DFT results

[B3LYP-D4/C-PCM] aqueous cleavage of the Sn-O bond of Sn(CH3)(OH)2-OSn(OH)2CH3 (a cluster model of a tin-oxo resist) by water (helped by NH3), reactants plus 3 explicit H2O, etchant conc. 1 M, hydrolysis route (remark: this method missed its lab check; rough, as its top isn't a saddle; the metal has fewer neighbors than in many solids, so may react far more easily than its film; the metal may hold too few waters; ωB97M-V's barriers on metals are below measured ones; forms with a further bridge, which can be much lower, were left out): Gibbs free energy at 25 °C of the upper point relative to the lower point (points taken from the ωB97M-V barrier) = 23.2 kJ/mol
[B3LYP-D4/C-PCM] In–O bond cleavage in InF2(H2O)-OIn(OH)2(H2O) (a cluster model of In2O3) by HF together with H3O⁺ in aqueous solution, 3 extra explicit H2O, [preassociated etchant] = 1 M, via initial coordination of the entering group to the metal (remark: this method missed its lab check; rough, as its top isn't a saddle; the metal has fewer neighbors than in many solids, so may react far more easily than its film; the metal may hold too few waters; ωB97M-V's barriers on metals are below measured ones; forms with a further bridge, which can be much lower, were left out): Gibbs free energy at 25 °C of the upper point relative to the lower point (points taken from the ωB97M-V barrier) = 44.7 kJ/mol
[B3LYP-D4/C-PCM] the aqueous cleavage of the Si-O bond of SiF3-OSi(OSiH3)3 (a cluster model of SiO2) by HF with H3O⁺, 3 further explicit waters, etchant at 1 mol/L, its parts already together, associative path (remark: this method missed its lab check): Gibbs free energy at 25 °C of the upper point relative to the lower point (points taken from the ωB97M-V barrier) = 35.1 kJ/mol
[B3LYP-D4/C-PCM] aqueous cleavage of the Si-Si bond of SiH3-SiH3 (a cluster model of silicon) by F⁻ with NH4⁺, explicit solvation by 3 extra waters, 1 molar etchant in preassociated form, associative channel (remark: this method missed its lab check; rough, as its top isn't a saddle): Gibbs free energy at 25 °C of the upper point relative to the lower point (points taken from the ωB97M-V barrier) = 116.4 kJ/mol
[B3LYP-D4/C-PCM] the aqueous cleavage of the Si-Si bond of SiH2(OH)-SiH(SiH3)2 (a cluster model of silicon) by F⁻, 3 further explicit waters, etchant at 1 mol/L, associative path (remark: this method missed its lab check): Gibbs free energy at 25 °C of the upper point relative to the lower point (points taken from the ωB97M-V barrier) = 53.5 kJ/mol
[B3LYP-D4/C-PCM] reaction of H3O⁺(aq) with the SiO2 model cluster Si(OH)2F-OSiH3 that hydrolyzes the Si–O bond, with 3 extra explicit water molecules and 1 M etchant, via an associative route (remark: this method missed its lab check; probably too high, as the hydronium must stay beside the bond): Gibbs free energy at 25 °C of the upper point relative to the lower point (points taken from the ωB97M-V barrier) = 88.3 kJ/mol
[B3LYP-D4/C-PCM] aqueous Ga-N bond-breaking reaction between HCl and the [Ga(OH)3-NH2]⁻ cluster model of GaN in caustic solution, 3 extra explicit H2O, [preassociated etchant] = 1 M, via initial coordination of the entering group to the metal (remark: this method missed its lab check; the metal has fewer neighbors than in many solids, so may react far more easily than its film; the metal may hold too few waters; ωB97M-V's barriers on metals are below measured ones): Gibbs free energy at 25 °C of the upper point relative to the lower point (points taken from the ωB97M-V barrier) = 30.0 kJ/mol
[B3LYP-D4/C-PCM] cleavage of the Si-N bond in Si(NH2)2F-NHSiH3 (a Si3N4 model cluster) by aqueous F⁻, with 6 extra explicit water molecules and 1 M etchant, via an associative route (remark: this method missed its lab check; probably overstates the barrier, as another protonated group would leave first; ωB97M-V's Si-N barriers are far below those from measured etch rates): Gibbs free energy at 25 °C of the upper point relative to the lower point (points taken from the ωB97M-V barrier) = 61.5 kJ/mol
[B3LYP-D4/C-PCM] aqueous cleavage of the B-N bond of B(OH)2-NHB(NH2)2 (a cluster model of boron nitride) by water, associative mechanism, in pure water, 3 extra water molecules treated explicitly (remark: this method missed its lab check): Gibbs free energy at 25 °C of the upper point relative to the lower point (points taken from the ωB97M-V barrier) = 85.0 kJ/mol
[B3LYP-D4/C-PCM] aqueous cleavage of the Si-C bond of Si(OH)3-CH2NH2 (a cluster model of a low-k film, as made or after a plasma) by HF, with 3 extra explicit water molecules and 1 M etchant, via an associative route (remark: this method missed its lab check): Gibbs free energy at 25 °C of the upper point relative to the lower point (points taken from the ωB97M-V barrier) = 138.7 kJ/mol
[B3LYP-D4/C-PCM] Ge–Si hydrolysis (cluster: GeH(OH)2-SiH3, model for: SiGe, reagent and solvent: water), pure water, 3 explicit water molecules added, direct reaction, no adduct formed (remark: this method missed its lab check; ωB97M-V's barriers for Ge and SiGe are far above those from measured etch rates): Gibbs free energy at 25 °C of the upper point relative to the lower point (points taken from the ωB97M-V barrier) = 173.2 kJ/mol
[B3LYP-D4/C-PCM] the aqueous cleavage of the Y-O bond of Y(OH)F(H2O)-OY(OH)2(H2O) (a cluster model of Y2O3) by water, 3 further explicit waters, in pure water, hydrolysis (remark: this method missed its lab check; the metal has fewer neighbors than in many solids, so may react far more easily than its film; the metal may hold too few waters; ωB97M-V's barriers on metals are below measured ones; forms with a further bridge, which can be much lower, were left out): Gibbs free energy at 25 °C of the upper point relative to the lower point (points taken from the ωB97M-V barrier) = 41.1 kJ/mol
[B3LYP-D4/C-PCM] Si–O bond cleavage in SiF3-OSi(OH)3 (a cluster model of SiO2) by NH2O⁻ in aqueous solution, with 3 extra explicit water molecules and 1 M etchant, via an associative route (remark: this method missed its lab check): Gibbs free energy at 25 °C of the upper point relative to the lower point (points taken from the ωB97M-V barrier) = 63.8 kJ/mol
[B3LYP-D4/C-PCM] Si(OH)3-NH2 + H2O reaction in aqueous solution (Si–N cleavage, silicon nitride cluster model), associative mechanism, in pure water, 6 extra water molecules treated explicitly (remark: this method missed its lab check; ωB97M-V's Si-N barriers are far below those from measured etch rates): Gibbs free energy at 25 °C of the upper point relative to the lower point (points taken from the ωB97M-V barrier) = 45.3 kJ/mol
[B3LYP-D4/C-PCM] aqueous cleavage of the Si-Ge bond of Si(OSiH3)2(GeH3)-GeH3 (a cluster model of SiGe under its native oxide) by water, pure water, 3 explicit water molecules added, direct reaction, no adduct formed (remark: this method missed its lab check; ωB97M-V's barriers for Ge and SiGe are far above those from measured etch rates): Gibbs free energy at 25 °C of the upper point relative to the lower point (points taken from the ωB97M-V barrier) = 86.6 kJ/mol
[B3LYP-D4/C-PCM] Si–C bond cleavage in the SiC or SiCO cluster model Si(CH2SiH3)F2-CH2SiH3 by OH⁻ in aqueous solution, with 3 extra explicit water molecules and 1 M etchant, via an associative route (remark: this method missed its lab check): Gibbs free energy at 25 °C of the upper point relative to the lower point (points taken from the ωB97M-V barrier) = 127.2 kJ/mol
[B3LYP-D4/C-PCM] the aqueous cleavage of the Si-O bond of Si(OSiH3)(OH)2-OH (a cluster model of SiO2) by H3PO4, 3 further explicit waters, etchant at 1 mol/L, associative path (remark: this method missed its lab check): Gibbs free energy at 25 °C of the upper point relative to the lower point (points taken from the ωB97M-V barrier) = 59.0 kJ/mol
[B3LYP-D4/C-PCM] reaction of H3O⁺(aq) with the GeO2 model cluster Ge(OH)F2-OGe(OH)3 that hydrolyzes the Ge–O bond, with 3 extra explicit water molecules and 1 M etchant, via an associative route (remark: this method missed its lab check; probably too high, as the hydronium must stay beside the bond): Gibbs free energy at 25 °C of the upper point relative to the lower point (points taken from the ωB97M-V barrier) = 44.2 kJ/mol
[B3LYP-D4/C-PCM] Sc–O bond cleavage in ScF2(H2O)-OSc(OH)2(H2O) (a cluster model of Sc2O3) by OH⁻ in aqueous solution, reactants plus 3 explicit H2O, etchant conc. 1 M, hydrolysis route (remark: this method missed its lab check; the metal has fewer neighbors than in many solids, so may react far more easily than its film; the metal may hold too few waters; ωB97M-V's barriers on metals are below measured ones; forms with a further bridge, which can be much lower, were left out): Gibbs free energy at 25 °C of the upper point relative to the lower point (points taken from the ωB97M-V barrier) = 48.3 kJ/mol
[B3LYP-D4/C-PCM] Si-Cl cleavage reaction between the HF2⁻ anion and halogen-etched silicon in aqueous media (cluster model: Si(SiH3)3-Cl), microsolvated by 3 additional H2O, c(etchant) = 1 mol/L, direct path without an adduct (remark: this method missed its lab check; rough, as its top isn't a saddle): Gibbs free energy at 25 °C of the upper point relative to the lower point (points taken from the ωB97M-V barrier) = 52.4 kJ/mol
[B3LYP-D4/C-PCM] peracetic acid oxidation of the Ge-H bond of GeF3-H in water, 3 extra explicit H2O, [etchant] = 1 M, multistep oxidation pathway (remark: this method missed its lab check; ωB97M-V's barriers for Ge and SiGe are far above those from measured etch rates): Gibbs free energy at 25 °C of the upper point relative to the lower point (points taken from the ωB97M-V barrier) = 86.0 kJ/mol
[B3LYP-D4/C-PCM] Si-Cl cleavage reaction between the OH⁻ anion and halogen-etched silicon in aqueous media (cluster model: Si(SiH3)3-Cl), microsolvated by 3 additional H2O, c(etchant) = 1 mol/L, direct path without an adduct (remark: this method missed its lab check; rough, as its top isn't a saddle): Gibbs free energy at 25 °C of the upper point relative to the lower point (points taken from the ωB97M-V barrier) = 47.4 kJ/mol
[B3LYP-D4/C-PCM] cleavage of the Si–O bond in the Al silicate model cluster Si(OH)3-OAl(OH)2(H2O) by aqueous H3PO4, with 3 extra explicit water molecules and 1 M etchant, via an associative route (remark: this method missed its lab check; the metal has fewer neighbors than in many solids, so may react far more easily than its film; the metal may hold too few waters; forms with a further bridge, which can be much lower, were left out): Gibbs free energy at 25 °C of the upper point relative to the lower point (points taken from the ωB97M-V barrier) = 72.2 kJ/mol
[B3LYP-D4/C-PCM] the aqueous cleavage of the Si-N bond of Si(OH)3-N(SiH3)2 (a cluster model of silicon nitride) by H3PO4, 3 further explicit waters, etchant at 1 mol/L, associative path (remark: this method missed its lab check; ωB97M-V's Si-N barriers are far below those from measured etch rates): Gibbs free energy at 25 °C of the upper point relative to the lower point (points taken from the ωB97M-V barrier) = 75.4 kJ/mol